At the r2SCAN+rVV10 level, CdAlSbS (Pmn21) shows a volume per atom of 26.8 Å^3/atom.
According to r²SCAN, GdScSi (I4/mmm) has a volume per atom of 23.2 Å^3/atom.
At the r²SCAN level, HfTi2C3 (P-3m1) shows a volume per atom of 10.9 Å^3/atom.
At the r2SCAN+rVV10 level, AuSb (Fm-3m) shows a volume per atom of 22.8 Å^3/atom.